Calculated properties

Crystal & System & Method & Remark & Binding energy of the Ir 4f7/2 photoemission line (zero at the Fermi level, calibrated using one measured line) [eV] & Ir 4f7/2 BE shift from the substrate signal [eV] & Initial-state component of the Ir 4f7/2 binding energy shift with respect to the substrate line [eV] & ΔBE_final(Ir 4f7/2) vs. substrate peak [eV] \\
\hline
clean Ir(111) & surface Ir atom (bonded to H and 9 Ir, and to C of the adsorbate; 0.3 Å above the adsorbate-free surface's top heavy atom) beside the adsorbed product of the step C5H5* → C5H4* + H* (earlier: Cp is adsorbed alone), adsorbate coverage of 0.98 per nm² & r2SCAN ΔSCF on r2SCAN+rVV10 geometries & its lab check passed, but had no case like this; the product may have lower forms & 60.60 & -0.21 & -0.35 & 0.14 \\